Zr8Ti [I4/mmm, #139] by DFT (r2SCAN) => 450 nm reflectance 53 %, 550 nm reflectance 54 %, 633 nm reflectance 60 %, 650 nm reflectance 61 %
Li2NpSnSe4 [P2/m, #10] by r2SCAN shifted to the HSE06 gap => static refractive index n(0) 3.23, ion-clamped dielectric constant 10.4, n(589 nm) 2.97, long-wavelength Δn 0.690, birefringence at 589 nm 0.123, direct absorption edge (α = 1 μm⁻¹) 0.65 eV
C5H16N2O10Te2V2 [P-1] by r2SCAN+U+rVV10 => Te 5p electron count per atom (filled states) 1.8, normalized first moment of the occupied Te 5p projected density of states about the VBM -4.23 eV
SrIrPdGaSn [P4/nmm, #129] by DFT (r2SCAN) (remark: metallic, and in good metals electrons carry most of the heat) => bulk modulus divided by modulus of rigidity 3.86, longitudinal wave velocity 3.88 km s⁻¹, transverse elastic wave velocity vt 1.70 km s⁻¹, mean sound velocity vm 1.92 km s⁻¹, TD 207 K, minimum lattice thermal conductivity 0.53 W/(m K)